Calculated properties

At the r2SCAN level, magnesium orthotitanate (space group P4122) (remark: doubtful) shows a hole mass (harmonic mean over directions) of 1.614 m_e.
At the PBE level, ordered Mg0.5Zn0.5O (space group P3m1) (under uniaxial strain of -0.75% in the [11-20] direction) shows a hole mass (harmonic mean over directions) of 0.890 m_e, an energy relative to the unstrained cell of 0.288 meV/atom and a uniaxial stress, positive in tension of -0.918 GPa.
At the PBEsol level, ordered W0.5Mo0.5Te2 (space group P-3m1) ((0001) biaxial strain, ε = +0.8%) shows a hole mass (harmonic mean over directions) of 1.281 m_e.
According to PBE, PbSiP2 (space group R3m) (remark: doubtful: the gap is so narrow that the bands may be inverted) has a hole mass (harmonic mean over directions) of 0.485 m_e.
According to MS2, Ge2COS (space group Cc) (ε_biax = +1.5% in the (001) plane, all other strains zero) has a hole mass (harmonic mean over directions) of 1.538 m_e.
According to PBE, a two-dimensional crystal of CaH4ZnO4 (in-plane εxx = εyy = +1%) (remark: doubtful) has a hole mass (harmonic mean over directions) of 1.305 m_e.
According to PBE+D3(BJ), ordered Ga0.5Al0.5P (space group R3m) ((11-20) biaxial strain, ε = +1%) has a hole mass (harmonic mean over directions) of 0.285 m_e.
According to PBE+D3(BJ), ordered AlSe0.5S0.5 (space group P-6m2) ((0001) biaxial strain, ε = +4.5%) has a hole mass (harmonic mean over directions) of 0.459 m_e, an energy relative to the unstrained cell of 32.58 meV/atom and a mean in-plane stress, positive in tension of 4.776 GPa.
According to PBE, AlGa3O6 (space group R3) has a hole mass (harmonic mean over directions) of 1.531 m_e.
At the PBEsol level, Cd3Zn3SSe5 (space group P3m1) shows a hole mass (harmonic mean over directions) of 0.243 m_e.
According to PBE+D3, Ge2N2O (space group Imm2) (uniaxially strained by +3% along [010], zero transverse strain) has a hole mass (harmonic mean over directions) of 1.413 m_e, an energy relative to the unstrained cell of 6.283 meV/atom and a uniaxial stress, positive in tension of 4.768 GPa.
At the AM05 level, defect chalcopyrite HgAl2S4 (remark: doubtful) shows a hole mass (harmonic mean over directions) of 1.611 m_e.
According to r2SCAN, MgMnO2 (space group C2/m) (remark: doubtful) has a hole mass (harmonic mean over directions) of 1.796 m_e.
According to PBEsol, HfSn3O8 (space group I-42m) (2.5 GPa) has a hole mass (harmonic mean over directions) of 2.005 m_e.
At the PBEsol level, Mg2ZnO3 (space group I4/mmm) ((001) biaxial strain, ε = +0.8%) shows a hole mass (harmonic mean over directions) of 0.852 m_e, an energy relative to the unstrained cell of 0.989 meV/atom and a mean in-plane stress, positive in tension of 2.301 GPa.
At the LDA level, Hf2GeSiO8 (space group I-4) (remark: doubtful) shows a hole mass (harmonic mean over directions) of 1.422 m_e.
At the r2SCAN+rVV10 level, WMo3S6Se2 (space group Cm) (at 2 GPa) shows a hole mass (harmonic mean over directions) of 0.701 m_e.
At the r2SCAN level, LuAgS2 (space group I41/amd) shows a hole mass (harmonic mean over directions) of 0.527 m_e.
At the r2SCAN+rVV10 level, VFeP2S6 (space group C2) shows a hole mass (harmonic mean over directions) of 3.932 m_e and a largest spin moment on one atom of 3.282 μB.
According to PBEsol, RbGeBr2I (space group P4/mmm) has a hole mass (harmonic mean over directions) of 0.056 m_e.
According to PBE+D3, germanium nitride (space group Fd-3m) (with the lattice vectors of Si3N4) has a hole mass (harmonic mean over directions) of 0.874 m_e.
At the LDA level, TlO4Cl (space group F-43m) (ε_biax = +2.25% in the (110) plane, all other strains zero) (remark: doubtful) shows a hole mass (harmonic mean over directions) of 2.457 m_e.
At the TPSS level, TiSiC2 (space group Cm) (6 GPa) shows a hole mass (harmonic mean over directions) of 0.776 m_e.
At the rev-vdW-DF2 level, ScGe2SbTe5 (space group P3m1) ((10-10) biaxial strain, ε = -0.5%) shows a hole mass (harmonic mean over directions) of 0.111 m_e, an energy relative to the unstrained cell of 0.396 meV/atom and a mean in-plane stress, positive in tension of -0.414 GPa.
At the LDA level, quartz-type gallium phosphate (ε_biax = +3.6% in the (0001) plane, all other strains zero) (remark: doubtful) shows a hole mass (harmonic mean over directions) of 5.632 m_e.
According to PBE, indium germanate (space group Fd-3m) (remark: doubtful) has a hole mass (harmonic mean over directions) of 1.862 m_e.
At the GLLB-SC level, a two-dimensional crystal of ZrSSe (in-plane εxx = εyy = +0.8%) shows a hole mass (harmonic mean over directions) of 0.260 m_e.
At the PBE level, ScGaN2 (space group P3m1) (+1.8% shear strain between [11-20] and [0001]) (remark: doubtful) shows a hole mass (harmonic mean over directions) of 0.750 m_e.
According to r2SCAN, Pb2HfTiO6 (space group P4/mmm) has a hole mass (harmonic mean over directions) of 0.466 m_e.
According to PBEsol+D3(BJ), LaBi2O4Cl (space group P4/mmm) (remark: doubtful) has a hole mass (harmonic mean over directions) of 0.969 m_e.
According to GLLB-SC, NaAlTe2 (space group I4/mcm) ((001) biaxial strain, ε = -1%) (remark: doubtful) has a hole mass (harmonic mean over directions) of 0.513 m_e.
According to LDA, yttrium tantalate (space group P-4m2) has a hole mass (harmonic mean over directions) of 1.329 m_e.